Simulation summary

(0001) rhombohedral lithium lead triiodide surface (R-3) | r²SCAN+rVV10 | ionization energy: 6.63 eV